compound & symmetry & system & theory & remark & result \\
\hline
gaseous HfMe(NMe2)2⁻ & - & singlet, anion of: bis(dimethylamido)(methyl)hafnium & ωB97X-D3(BJ) & - & zero point energy (ZPE) 5.294 eV \\
monoclinic hafnia & P2$_1$/c & $\mathrm{Al_{Hf}}$–$\mathrm{H_{i}}$ center, total magnetization (μB): 1 for q = -1, 0 for q = -2, metastable minimum for q = -2 & DD-r2SCAN & one charge is never the lowest (negative U); depends on the cell's size & E(−/2−) - E$_{VBM}$ 6.33 eV; E$_{CBM}$ - E(−/2−) 0.25 eV \\
wurtzite AlN with Y on 8.33% of the cation sites & - & (0001) film at 0% biaxial strain, one quasi-random Al44Y4N48 cell, single domain & r2SCAN+rVV10 & not checked against measurements & piezoelectric stress coefficient e$_{33}$ 1.71 C m⁻²; piezoelectric stress coefficient e$_{31}$ -0.66 C m⁻²; piezoelectric stress coefficient e$_{15}$ -0.34 C m⁻²; effective e$_{31}$ of a clamped film -1.27 C m⁻² \\
β2 phase of the otherwise clean GaAs(001)-(2×4) surface & - & reaction C2H5* → H* + C2H4(g) (β-hydride elimination; the group's β H atom goes to a surface As atom that is bonded to its site) at a threefold atom at the trench's edge and the dimer atom that it bears (Ga-C2H5 and bare As), cell cross-section 2.55 nm² parallel to the surface & HSE06-D3(BJ)//r2SCAN+rVV10 & not checked against measurements & ΔE‡ 1.54 eV; reverse barrier height with respect to the products in their adsorbed state 0.44 eV; ΔE‡_overall, largest rise from any state to a subsequent one, desorption step included 1.72 eV \\